Simulation summary

With r²SCAN+rVV10, we obtain for a Si atom (in C6H18ClGaSbSi2; bonded to 3 C and Sb; one of 2 alike) of the adsorbed product of the step O-GaCl2* + Sb(SiMe3)3 → O-GaCl(Sb(SiMe3)2)* + SiMe3Cl (earlier: GaCl3 monomer binds at O-H and loses Cl as HCl) on α-cristobalite SiO2(101) with 4.9 single silanols per nm² (coverage 0.61 per nm²) (remark: the product may have lower forms) a d_min(Si–C) of 1.86 angstrom, a longest Si–C bond length of 1.87 angstrom, a d(Si–Sb) of 2.61 angstrom and a perpendicular height above the outermost heavy atom of the adsorbate-free substrate of 2.6 angstrom.